Simulation summary

formula  system  functional  remark  ⁷¹Ga QCC (C_Q) [MHz]
low-density amorphous structure of InGaZnO$_{4}$ at 5.24 grams per cubic centimetre  Ga atom (bonded to 4 O and 1 H; to 4 O without the defect; 1.85 Å from the defect) at an O vacancy holding two H (charge +2; as one H on metal and a hydroxyl; the missing O was bonded to 2 Ga and 1 Zn; nearest metals Ga at 1.9 Å, Ga at 1.9 Å, Zn at 2.6 Å, In at 3.6 Å and Ga at 3.8 Å)  HSE06 on r2SCAN geometries  such values missed their lab check; a learned potential made the glass  27.8